DFT results

- orthorhombic Ge2 S1 Se1 in Pmc2_1, #26: rVV10 a 3.831 Å, length of lattice vector b 4.491 Å, unit-cell edge length c 11.02 Å, ρ 4.489 g/cm^3, average distance from each atom to its closest neighbor 2.513 Å, avg. interlayer spacing 5.510 Å
- orthorhombic Mo1 Te4 W1 in Pmn2_1, #31, freestanding sheet, 1 layer: r2SCAN+D3(BJ) ΔHf -0.11 eV atom⁻¹
- trigonal Ge3 Si2 Sn1 (11-20) in P3m1, #156, 4.1 Å film, hydrogen-capped: PBE electron affinity 3.10 eV
- rhombohedral titanium tribromide in R-3, #148: PBE+D3(BJ) a 6.295 Å, unit-cell edge length c 18.52 Å, ρ 4.507 g/cm^3, average distance from each atom to its closest neighbor 2.570 Å, avg. interlayer spacing 6.174 Å [lab value: a = 6.47 Å (BiI3 type), density 4.4 g/cm³]
- rutile chromium dioxide (100) in P4_2/mnm, #136, 11.0 Å film: PBEsol average distance from each atom to its closest neighbor 1.838 Å, height difference between the highest and lowest nuclei in the film 10.63 Å, minimum distance between any two atoms 1.757 Å
- orthorhombic Ge3 Hf3 N8 in Imm2, #44, C_N center (next to 2 Ge and 2 Hf), 3.12% C: r2SCAN total spin magnetic moment of the cell 1 Bohr magnetons, largest single-site spin moment (m_max) 0.397 Bohr magnetons
- hexagonal InGaO3 (10-10), 8.6 Å film: PBEsol+D3(BJ) calculated bandgap energy 1.11 eV [lab value: bulk InGaO3 (β-Ga2O3 type, C2/m): band gap 3.3 eV (approximate)]
- tetragonal Na1 Pd3 (100) in I4/mmm, #139, 3.9 Å film: PET-OMat-S (machine-learned potential) γ_surf 0.65 J m-2